DFT results

formula & space group & method & remark & formation energy from the elements [eV atom⁻¹] \\
\hline
TiMo₂S₂Se₄ & #164 & r2SCAN+rVV10 & - & -0.9 \\
Sn₂NbSe₃S₃ & #146 & r2SCAN-L & doubtful: it includes the strain energy of another functional's geometry & -0.6 \\